DFT results

Crystal  Symmetry  System  Method  Remark  Result
cubic gold  Fm-3m  C at a vacancy trap site, C coordinated by 5 Au, vacancy formation energy included, C referenced to diamond  RPBE on rescaled r2SCAN geometries  not checked against measurements  solution energy without ZPE correction 4.18 eV
α-alumina  -  Ge–F complex (Ge_Al–F_O), charge -1, spin 1/2, about C1 symmetry, nucleus: Ge with 2 O at 1.94 to 1.95 Å, part of the defect and with the most spin  PBEsol on HSE06 geometries  this charge is never the stable one; the isotropic part lacks core polarization  isotropic component of the germanium-73 hyperfine tensor -21.8 MHz; b(⁷³Ge) (hyperfine tensor with A∥ = a + 2b) -41.6 MHz